Crystal & Symmetry & Case & Method & Remark & Result \\
\hline
low-density non-crystalline InGaZnO4 (mass density 5.24 g/cm³) & - & O atom (of those within 4 Å) whose 1s level changes most at an O vacancy (charge 0) & r2SCAN & such values missed their lab check; a learned potential made the glass; some sites aren't minima in HSE06; some sites include a lasting rearrangement of the glass & ¹⁷O NMR quadrupolar coupling magnitude abs(C_Q), averaged over 33 sites 4.11 MHz; unsigned ¹⁷O QCC (C_Q), min. over 33 sites 1.10 MHz; max abs(C_Q) of ¹⁷O over 33 sites 6.16 MHz; ¹⁷O C_Q magnitude std. dev. (1σ, 33 sites) 1.50 MHz \\
additional cobalt atom in the amorphous La2Hf2O7 matrix & - & charge 0, mean over cells' lowest sites & DD-PBE0 on r2SCAN geometries & not checked against measurements; a learned potential made the glass; the glass settled further in some cells & solution energy with a gas-phase Co atom as reference -1.37 eV \\
Ia-3 In2O3 with 9.5×10²⁰ S atoms/cm³ occupying 2.08% of the O positions & - & periodic array of neutral dopants, at the undoped r2SCAN lattice, no spin-orbit coupling & r2SCAN & not checked against measurements & number of delocalized host-band carriers per dopant atom 0.00 \\
B1 MgO & - & titanium incorporated on the magnesium sublattice (Ti_Mg), net spin 0 μB at charge +2 and 1 μB at charge +1 & HISS & - & configuration coordinate displacement ΔQ for the +2/+1 transition 1.17 amu^½ Å; largest shift in atomic position between the relaxed +2 and +1 charge states 0.12 Å \\
calcium silicide (CaSi2) & R-3m, #166 & rearranged defect that started as C on the Ca site & RPBE + defect scattering theory & not checked against measurements; a host atom left its site as it relaxed & direction-averaged residual resistivity per atomic percent in the dilute limit 117 μΩ cm per at.% \\
freestanding HfO2 membrane with (001) faces and 6 cation layers, derived from the monoclinic P21/c polymorph & - & 2×1 cell, bare, doped with 1 Be for Hf and 1 O vacancy per 53 Å² cell, dopants in the middle layers & r2SCAN on r2SCAN+rVV10 geometries & not checked against measurements; the doped film is only metastable & doping energy per Be atom, wurtzite BeO source and m-HfO2 sink 2.820 eV per Be; abs. change in face-to-face E_vac offset (doped vs. undoped) 0.97 eV \\
CaF2 (111) surface & - & reaction Ca(OCH3)* + F* + CH3OH(g) → Ca(OCH3)2* + HF(g) at a top Ca atom (originally bonded to 7 F), 1.52 nm² cell & r2SCAN+rVV10 & not checked against measurements & ligand uptake energy (negative = exothermic) 0.81 eV \\
HfO2 (polar orthorhombic, No. 29) doped with Sc and V on 9.38% and 9.38% of the cation sites respectively & - & stress-free, one quasi-random Hf26Sc3V3O64 cell, single domain, axis 1 the long one and 3 along the polarization as counted from fluorite & LDA & not checked against measurements & e31 piezoelectric coefficient -1.51 C m⁻²; e32 piezoelectric coefficient -1.23 C m⁻²; e15 piezoelectric coefficient -0.79 C m⁻²; e24 piezoelectric coefficient 0.62 C m⁻² \\